Computed values

Within rev-vdW-DF2, SiH2I2 adsorbed on Ni-terminated δ-Ni2Si(100) (axes b < a < c) precovered with 22.9 Ni per nm² (1.05 nm² cell) (remark: it may split as it lands) is found to have a net Bader charge on the adsorbate of 0.17 e, a work function change on adsorption of -0.93 eV and a highest harmonic wavenumber of the adsorbate of 2147 cm-1.